Task: estimate the r2SCAN meta-GGA result for the intermetallic AlWRu(11-20) surface (P3m1) (5.7 Å thick layer).
Answer: E_vac − EF 4.31 eV

Q: What does r2SCAN meta-GGA give for a film with its surfaces parallel to the (010) planes of platinum nickel silicide (PtNiSi2) (ca. 12 Å thick, in the ordered crystal's own setting, outermost Pt sites occupied by Pd)?
A: The E_vac − EF is 4.34 eV.

Task: estimate the DFT (PBEsol) result for a free-standing 2D crystal of B2CTe (remark: doubtful).
Answer: E_vac − EF 3.07 eV

Task: estimate the r2SCAN meta-GGA result for the titanium monosilicide(1 0 0) surface (Cmmm) (3.6 Å thick layer).
Answer: E_vac − EF 3.76 eV

Task: estimate the DFT-LDA result for a free-standing 2D crystal of Ge2S9SiZn3 (remark: doubtful).
Answer: E_vac − EF 6.68 eV

Q: What does r2SCAN meta-GGA give for a sheet of HfSnSe4?
A: The E_vac − EF is 6.10 eV.

Q: What does r²SCAN+rVV10 give for the rutile vanadium dioxide(1 0 0) surface (P4_2/mnm) (4.5 Å thick layer)?
A: The E_vac − EF is 5.69 eV.
As measured, VO2 (P21/c) has a work function of 4.81 eV.

Q: What does DFT (PBE) give for the (1 0 0) face of cobalt palladium germanide (CoPdGe2) (Pmn2_1) (5.1 Å thick layer)?
A: The E_vac − EF is 4.48 eV.

Q: What does DFT (PBEsol) give for the (111) surface of Te (Pm-3m) (14.5 Å film)?
A: The E_vac − EF is 4.73 eV.
In the lab, Te (phase not stated) shows a work function of 4.95 eV (listed as electronic, not thermal, work function).

Q: What does DFT-LDA give for the AgCrSeTe(11-20) surface (R3m) (3.8 Å thick layer)?
A: The E_vac − EF is 4.81 eV.

Q: What does rev-vdW-DF2 give for the D019 Ir3W(0001) surface (4.4 Å thick layer)?
A: The E_vac − EF is 5.53 eV.

Task: estimate the DFT (PBEsol) result for a (100) film of PdNiGeSi (about 8 Å thick (on the ordered crystal's own axes)).
Answer: E_vac − EF 4.67 eV

Task: estimate the PBE+D3(BJ) result for a free-standing 2D crystal of C2CuN2S2 (P-1) (1L nanosheet) (remark: not the ground state; doubtful: the run may have ended in a false, metastable or unconverged electronic or spin state).
Answer: E_vac − EF 5.72 eV

Q: What does DFT (PBEsol) give for the (110) surface of TiCuAl2 (P4/mmm) (4.0 Å film)?
A: The E_vac − EF is 4.08 eV.

Task: estimate the PW91 result for the ditungsten boride(1 0 1) surface (I4/mcm) (9.0 Å thick layer).
Answer: E_vac − EF 4.39 eV

Q: What does DFT (PBEsol) give for the α-hafnium(10-10) surface (8.2 Å thick layer)?
A: The E_vac − EF is 3.93 eV.
Experiment gives Hf (P63/mmc) a work function of 3.53 eV (thermionic).

Q: What does DFT-LDA give for a free-standing 2D crystal of MoNbS2Se2 (Pm) (2 ML)?
A: The E_vac − EF is 5.95 eV.

Q: What does DFT-LDA give for a film with its surfaces parallel to the (10-11) planes of titanium monoxide (thickness ≈ 7 Å)?
A: The E_vac − EF is 3.68 eV.

Task: estimate the DFT (PBEsol) result for the (1 1 0) face of damiaoite (In2Pt) (11.3 Å thick layer).
Answer: E_vac − EF 4.41 eV

Q: What does DFT (PBEsol) give for the molybdenum digermanide(0 0 1) surface (Pnma) (8.5 Å thick layer)?
A: The E_vac − EF is 4.04 eV.

Task: estimate the RPBE result for the ordered Hf0.5Ti0.5Si(1 0 0) surface (Pmn2_1) (5.5 Å thick layer).
Answer: E_vac − EF 3.57 eV

Q: What does DFT (PBE) give for the (001) surface of HfP (Fm-3m) (7.9 Å film)?
A: The E_vac − EF is 3.65 eV.

Task: estimate the DFT (PBE) result for the intermetallic RhCo(10-10) surface (P6_3/mmc) (9.2 Å thick layer).
Answer: E_vac − EF 4.79 eV

Q: What does r2SCAN meta-GGA give for the ordered Zr0.5Ti0.5Si(0 1 0) surface (Pmn2_1) (6.8 Å thick layer)?
A: The E_vac − EF is 2.60 eV.

Task: estimate the optB86b-vdW result for the nickel oxide(1 1 0) surface (Fm-3m) (4.3 Å thick layer) (remark: doubtful).
Answer: E_vac − EF 4.85 eV
When NiO (Fm-3m) is measured, the work function is 6.3 eV (photoemission spectroscopy).

Q: What does DFT (PBE) give for the AlInNSb(11-20) surface (R3m) (5.8 Å thick layer) (remark: doubtful)?
A: The E_vac − EF is 4.64 eV.

Q: What does DFT (PBEsol) give for the (10-10) face of manganese nickel telluride (MnNiTe2) (P-3m1) (6.9 Å thick layer)?
A: The E_vac − EF is 4.57 eV.

Q: What does DFT-LDA give for the hexagonal magnesium diboride(11-20) surface (6.1 Å thick layer)?
A: The E_vac − EF is 4.59 eV.

Q: What does DFT (PBE) give for the (010) surface of PtCuSn2 (Pnnm) (3.6 Å film)?
A: The E_vac − EF is 4.33 eV.

Q: What does HSE06 hybrid DFT give for Sn substituting for Sb in a sheet of BiSbTe3 (1 in 4) (remark: doubtful)?
A: The E_vac − EF is 5.10 eV.

Task: estimate the r2SCAN meta-GGA result for a film with its surfaces parallel to the (001) planes of intermetallic Mn2Fe3 (t_film ≈ 13 Å, surface ∥ parent {310}_cubic, outermost Mn → Ti) (remark: doubtful).
Answer: E_vac − EF 3.56 eV

Q: What does DFT-LDA give for the sodium chromium disulfide(11-20) surface (P-3m1) (5.3 Å thick layer)?
A: The E_vac − EF is 4.05 eV.